First-principles data

Q: What does r2SCAN meta-GGA give for the (10-10) face of trigonal V10Si6C in P-31m (outermost layer 2 Si, subsurface 2 V)?
A: The half the trace of the surface stress tensor (tensile positive) is 4.2 N/m.

Task: estimate the r2SCAN meta-GGA result for the (001) face of orthorhombic In2PdEu in Cmcm (outermost layer In, subsurface EuPd).
Answer: half the trace of the surface stress tensor (tensile positive) 0.8 N/m